Cu2Ga2La (space group I4/mmm, tetragonal) | DFT-r2SCAN | mean atoms-in-molecules (AIM) charge on La: 1.55 e | mean atoms-in-molecules (AIM) charge on Cu: -0.62 e | mean atoms-in-molecules (AIM) charge on Ga: -0.16 e
6H-rubidium magnesium fluoride | DFT-r2SCAN | mean atoms-in-molecules (AIM) charge on Rb: 0.90 e | mean atoms-in-molecules (AIM) charge on Mg: 1.79 e | mean atoms-in-molecules (AIM) charge on F: -0.90 e